crystal	space group	case	functional	remark	result
elementary step CH3NH2* + * → CH3NH* + H* on Al3Ti(110) with Al termination	-	-	harmonic transition-state theory on r2SCAN+rVV10//rev-vdW-DF2	the same calculation in rev-vdW-DF2 missed its lab check on barriers	log10 k_fwd (s⁻¹) at 200 °C 1.7; log10 k_fwd (s⁻¹) at 300 °C 3.7; log10 k_fwd (s⁻¹) at 400 °C 5.2; log10(k_rev/s⁻¹) at 300 °C, per site at unit coverages 0.6; log10 of the reaction probability per gas-surface collision at 300 °C -3.4
gas-phase reaction P(OEt)3 + NH3 → P(NH2)(OEt)2 + EtOH	-	-	r2SCAN-D4//PBE0-D3(BJ)	not checked against measurements	enthalpy change of the reaction at 298 K 40.5 kJ mol⁻¹
h-BN	No. 194	Ge replacing B (Ge_B), Δμ_i = 0 for all elements, relative to the elemental phases	HSE	not checked against measurements	defect formation energy at mid-gap 5.67 eV; stable charge state q at midgap E_F 1 e; defect formation energy of the +1 charge state for E_F at the valence band edge 2.91 eV; defect formation energy of the 0 charge state for E_F at the valence band edge 5.87 eV; defect formation energy of the -1 charge state for E_F at the valence band edge 9.21 eV
non-crystalline In2O3	-	O atom (bonded to 3 In; 3.63 Å from the defect) at interstitial H (charge +1; as a hydroxyl; nearest metals In at 2.6 Å, In at 2.6 Å, In at 2.6 Å, In at 3.1 Å and In at 3.5 Å)	r²SCAN	not checked against measurements; a learned potential made the glass; without the cell's charged background, about 0.2 eV higher per unit of positive charge; with the core hole its sign may differ	initial-state O 1s core-level shift (CLS) from the mean O binding energy in the defect-free film -0.54 eV; initial-state contribution to the O 1s binding energy shift, referenced to the same atom with no defect present -0.09 eV
amorphous InGaZnO4 (cooled at 270 K/ps)	-	Ga atom (with a share of the trapped electrons; neighbours O at 1.89, 1.93 and 1.98 Å; nearest metal Zn at 2.56 Å; 1.68 Å from the defect) at an O vacancy (charge 0; the missing O was bonded to 1 In, 1 Ga and 2 Zn; nearest metals Zn at 1.7 Å, Zn at 1.7 Å, Ga at 1.7 Å, In at 2.4 Å and In at 3.4 Å)	HSE06 on r2SCAN geometries	such values missed their lab check; a learned potential made the glass; includes a lasting rearrangement of the glass	⁷¹Ga quadrupolar coupling constant C_Q 34.3 MHz; quadrupolar asymmetry parameter η_Q 0.29
Si(001)-(2×1) with spectator H adatoms and a single As atom in the closest equivalent top-layer site without a direct bond to the reaction site	-	reaction Si2H6(g) → SiH3* + SiH3* (dissociative adsorption) at the two atoms of one dimer (bare Si and bare Si), As without H, 2.36 nm² supercell	r2SCAN+rVV10	-	product r(Si–Si), min of 2 new bonds 2.34 Å; larger of the two new Si–Si bond distances in the product structure 2.34 Å
rock-salt MgO	-	Sc replacing Mg (Sc_Mg), charge-state-specific ground-state geometry	r²SCAN	not checked against measurements	(+/0) charge transition level above the VBM 5.55 eV; shift per unit pressure of the (+1/0) defect level measured from the valence band edge, E_T − E_V 11 meV/GPa; d(E_C − E_T)/dp, +1/0 level 50 meV/GPa
Mo1 Si2	No. 139	freestanding 1.26-nm-diameter nanowire oriented along the [100] direction, 30-atom Mo10Si20 repeat unit, axial transport at 300 K	PBEsol + non-self-consistent spin-orbit coupling on rescaled r2SCAN geometries	not checked against measurements	ballistic conductance at E − E_F = -0.2 eV 7.87 G₀; ballistic conductance at E − E_F = -0.1 eV 6.86 G₀; ballistic conductance at E − E_F = +0.1 eV 6.62 G₀; ballistic conductance at E − E_F = +0.2 eV 6.60 G₀
Mo thermal ALD on the Mo(110) surface with Mo(acac)3 as the precursor and O3 as the co-reactant	-	doses: 10 Pa for 2 s then 100 Pa for 10 s, with 5 s purges, acac: acetylacetonate	a mean-field microkinetic model on optB88-vdW//rev-vdW-DF2 (worse than guessing on published processes)	this model missed its lab check; the precursor already loosens a ligand as it lands; the model has no sink for the precursor's carbon, so any that stays limits growth; saturation is unsure, as dense layers rebuild the surface; no growth of Mo, with solid MoO2 favoured; that may be false, as this functional puts deposition too far uphill	net Mo atom uptake per ALD cycle at 100 °C 0.00 atoms/nm²; net Mo atom uptake per ALD cycle at 200 °C 0.00 atoms/nm²; net Mo atom uptake per ALD cycle at 300 °C 0.00 atoms/nm²
AlMe3 adsorbed on fluorinated rutile TiO2(110), with 5.2 terminal F and 5.2 bridging F per nm²	-	molecular adsorption, coverage 0.87 nm⁻²	HSE06-D3//r2SCAN+rVV10	not checked against measurements; the gap nearly closes, so it's sensitive to the cell and method; depends on the slab's thickness; counts from the monomer, though the vapour can be largely dimers; the surface is metastable, as it has a lower form; at best metastable, as a reacted form is lower in r2SCAN+rVV10	E_ad (negative values indicate attraction to the surface) -0.46 eV
short-circuited HfN(111)/ZrO2(001)/HfN(111) capacitor with a polar Pca2_1 film and Hf-terminated electrodes	-	abrupt monodomain MFM stack, ferroelectric of 8 cation layers, rs-HfN strained to its lattice, P with respect to cubic fluorite	PBEsol on r2SCAN+rVV10 geometries	the same calculation in HSE06 missed its lab check; a band edge is near the Fermi level in r2SCAN+rVV10, so carriers may spill into the film	electron injection barrier at the electrode from which the polarization points away 0.77 eV; Φ_n (P pointing toward the interface) 0.18 eV; hole barrier Φ_h at the interface with negative bound polarization charge 3.09 eV; p-type Schottky barrier with polarisation pointing towards the interface 3.68 eV
ferroelectric orthorhombic (Pca2_1) Hf0.5Zr0.5O2 with 6.25% uncompensated oxygen vacancies (per O site)	-	zero stress, one Hf16Zr16O60 special quasirandom structure (SQS)	r2SCAN+rVV10	not checked against measurements	⟨ε^S⟩, static relative permittivity 22.9; mean optical dielectric constant 5.74; long-axis (a) static dielectric constant, strain-clamped 20.6; static dielectric tensor component ε_22 at constant strain 24.6; static dielectric constant parallel to the polarization axis c at constant strain 23.5
wurtzite GaN alloyed with Er at 41.7% of the cation sites	-	zero stress, one Ga28Er20N48 special quasirandom structure (SQS)	DFT-LDA	not checked against measurements	basal-plane static dielectric constant at fixed strain 11.55; ε_33^S (static) 14.37
the reaction Co(CO)4(g) + Si2H6(g) → CoSi2(s) + 4 CO(g) + 3 H2(g)	-	-	rev-vdW-DF2	this method missed its lab check, putting depositions too far uphill	ΔE_elec of reaction 0.46 eV; ΔG_rxn (200 °C, each gas at 1 bar) -2.59 eV; ΔG_rxn (300 °C, each gas at 1 bar) -3.16 eV; ΔG_rxn (400 °C, each gas at 1 bar) -3.74 eV
an isolated pair of neutral Sn and Ir atoms	-	lowest electronic state found, positive if the Ir end is positive	scalar-relativistic r2SCAN	-	dipole moment function μ(R) at R = 0.9 Å -0.92 D; dipole moment function μ(R) at R = 1 Å -0.26 D; dipole moment function μ(R) at R = 1.1 Å -0.15 D; dipole moment function μ(R) at R = 1.2 Å -0.13 D; dipole moment function μ(R) at R = 1.3 Å -0.21 D; dipole moment function μ(R) at R = 1.4 Å -1.37 D
surface reaction cyclo[C(CH2CH3)(SiI3)CHCHCHCH]* → cyclo[C(CH2CH3)(SiI2)CHCHCHCH]* + I* on a CsCl-type RuSi(110) surface terminated by both Ru and Si	-	-	r2SCAN+rVV10//rev-vdW-DF2	not checked against measurements	ΔE of reaction with adsorbates at infinite separation -2.17 eV
near-interface Si vacancy in HfO2/Si(001)	-	4-fold Si-coordinated site in Si, 8.5 Å away from interface 1, where the upper Si(001) face meets HfO2	HSE	one site in one model	total spin moment in charge state +1 1 μ_B; shortest Si-Si distance across the vacancy in charge state +1 3.05 Å; largest atomic Hirshfeld spin population, on Si, charge state +1 0.47 μ_B
Si(OH)3–OSiH3 + H3O⁺(aq) (Si–O acid hydrolysis, SiO2 cluster model)	-	1 further explicit water, etchant at 1 mol/L, associative path	ωB97M-V/C-PCM//B3LYP-D4	this method missed its lab check; with so few waters the separated reactants lie too high, so the etchant seems too reactive	free energy of the pre-reaction complex with respect to the isolated reactants at 25 °C 17.6 kJ mol⁻¹; G_rel of the intermediate (adduct, 25 °C, separated reactants as reference) 66.6 kJ mol⁻¹; Gibbs free energy of the product complex relative to the separated reactants at 25 °C 44.9 kJ mol⁻¹
gas-phase reaction NHF2 → NF2 + H	-	-	a collision-limit estimate on r2SCAN-D4//PBE0-D3(BJ)	not checked against measurements	upper bound on log10(k∞/s⁻¹) at 200 °C -14.8; upper bound on log10(k∞/s⁻¹) at 300 °C -9.3; upper bound on log10(k∞/s⁻¹) at 400 °C -5.5
removal of one hydrogen atom from an isolated InH2(NH3) molecule to leave InH(NH3)	-	-	r2SCAN-D4//ωB97X-D3(BJ)	not checked against measurements	bond dissociation energy at 0 K 1.77 eV
the gas-phase ion-pair formation e⁻ + SiClBr2 → SiBr2⁺ + Cl⁻ + e⁻	-	-	CCSD(T)//ωB97X-D3(BJ)	not checked against measurements	0 K thermochemical threshold energy 8.54 eV
wurtzite GaN alloyed with Y at 8.33% of the cation sites	-	-3% biaxially strained (0001) film, disorder represented by a single Ga44Y4N48 SQS, concerted polarization flip through the flat-layered hexagonal structure	r²SCAN	-	½ΔP on switching, c-axis component 140.0 μC cm⁻²
bare W(110) slab	-	HfI4 adsorbed on a full inhibitor layer of aniline (bound by aniline → C6H6N* + ½ H2; 2.0 per nm²), 1.48 nm² supercell, gas pressure 10 Pa	transition-state theory on optB88-vdW//r2SCAN+rVV10	not checked against measurements; the inhibitors move aside, over an unknown barrier; with estimated vibrations	log10 of the equilibrium fractional coverage by the intact molecule at 250 °C, ignoring reactions 0.0
an isolated pair of neutral F and Ge atoms	-	lowest electronic state found, classical scattering by the repulsive part of the potential, F striking Ge at rest, by laboratory energy	scalar-relativistic r2SCAN	not checked against measurements	nuclear stopping cross section at 126 eV 105 eV Å²; nuclear stopping cross section at 378 eV 188 eV Å²; nuclear stopping cross section at 1262 eV 295 eV Å²; nuclear stopping cross section at 3785 eV 401 eV Å²
wurtzite Al0.75Sc0.25N with La on 8.33% of the cation sites	-	(0001) film at +3% biaxial strain, one quasi-random Al32Sc12La4N48 cell	r2SCAN+rVV10	-	mean Z* of Al normal to the c axis 2.65 e; mean BEC of Al along c 2.80 e; mean Z* of La normal to the c axis 3.78 e; mean BEC of La along c 3.84 e; mean Z* of Sc normal to the c axis 3.02 e; mean BEC of Sc along c 3.44 e
gas-phase dissociation AlCl(NMe2)2 → Al(NMe2)2 + Cl	-	-	PBE0-D3(BJ)//ωB97X-D3(BJ)	not checked against measurements	bond dissociation energy at 0 K 5.12 eV
Rh	Fm-3m	in compression along [100], other stresses relaxed	r²SCAN	past the first instability in r2SCAN	minimum phonon frequency over q-points commensurate with a small supercell at a compressive strain of 12% (excluding acoustic modes at Γ, imaginary given as negative) -2.39 THz
orthorhombic Hf0.5Zr0.5O2(100) film on an amorphous SiO2 substrate	-	O atom (bonded to 2 Zr at 2.04 to 2.16 Å and 1 Hf at 2.07 Å; 2.4 Å from the defect's centre; 2.9 Å into the orthorhombic Hf0.5Zr0.5O2 from the interface) at an O vacancy (charge 0; 1.8 Å into the orthorhombic Hf0.5Zr0.5O2 from the interface) in a stack	HSE06 ΔSCF	atoms' shifts narrowly missed their lab check; one small model of the interface; the alloy is an ordered stand-in	E_B(O 1s, with defect) − E_B(O 1s, same atom without defect) 0.32 eV
step in which adsorbed AlH(CH3)2Cl and adsorbed RuCl3 react to give adsorbed Al(CH3)2Cl and adsorbed RuHCl3 on Al-terminated RuAl(100)	-	-	harmonic transition-state theory on optB88-vdW//rev-vdW-DF2	the same calculation in rev-vdW-DF2 missed its lab check on barriers; a bond is so stretched that an adsorbate may be little more than its pieces; the barrier may be far too high, as the path may not begin at the reactant's lowest pose	log10 of the site-normalized forward rate constant in s⁻¹ at unit coverages, 200 °C 2.6; log10 of the site-normalized forward rate constant in s⁻¹ at unit coverages, 300 °C 4.2; log10 of the site-normalized forward rate constant in s⁻¹ at unit coverages, 400 °C 5.2
Au3 Lu1	No. 59	r²SCAN meta-GGA geometry, axes labelled b, c, a from longest to shortest	r2SCAN + spin-orbit coupling	-	v_F (Fermi-surface average) 8.05 ×10⁵ m/s
gaseous Cu(C2H5)(acac)	-	acac: acetylacetonate	ωB97M-V//ωB97X-D3(BJ)	-	spin multiplicity of the ground state 2
bare Co(0001) slab	-	reaction Ru(tmm)(CO)3 → C7H5O3Ru* + H* (by C-H scission; Ru(tmm)(CO)3 = tricarbonyl(trimethylenemethane)ruthenium) at a full inhibitor layer of aniline (bound by aniline → C6H6N* + ½ H2; 2.0 per nm²), 1.47 nm² supercell, gas pressure 10 Pa	transition-state theory on optB88-vdW//r2SCAN+rVV10	not checked against measurements; from a constrained structure, not a true saddle; the inhibitors move aside, over an unknown barrier; the top may be a constrained point on the way into the layer; with estimated vibrations	log10 of the net rate per site in s⁻¹ at 150 °C, ignoring competing reactions -4.0; log10 of the net rate per site in s⁻¹ at 250 °C, ignoring competing reactions -3.6; log10 of the net rate per site in s⁻¹ at 350 °C, ignoring competing reactions -3.2